Calculated properties

- MgHgTe2 (P-4m2): WC (remark: doubtful: it includes the strain energy of another functional's geometry) energy of mixing from HgTe and MgTe in the F-43m structure 14.58 meV/atom
- cubic magnesium mercury telluride MgHg₃Te₄ (P4̄3m): LDA energy of mixing from HgTe and MgTe in the F-43m structure 11.49 meV/atom